DFT results

## Cs2HgSnTe4 (space group I-42m), (211) surface
r2SCAN+rVV10 results
surface energy: 0.32 J/m2